r²SCAN run on La2Pt6Si in P-3m1 finished: real part of the dielectric constant at a wavelength of 633 nm = 5.6, imaginary permittivity ε″ at 633 nm = 25
r²SCAN run on CaPdAu3 in Cmcm finished: real part of the dielectric constant at a wavelength of 633 nm = -5.0, imaginary permittivity ε″ at 633 nm = 16
r²SCAN run on cubic Ca-Ac-Mg compound CaAcMg2 in Fm-3m finished: real part of the dielectric constant at a wavelength of 633 nm = -5.3, imaginary permittivity ε″ at 633 nm = 17
r²SCAN run on orthorhombic tantalum tungsten germanide (Ta6W5Ge) in Immm finished: real part of the dielectric constant at a wavelength of 633 nm = 2.4, imaginary permittivity ε″ at 633 nm = 30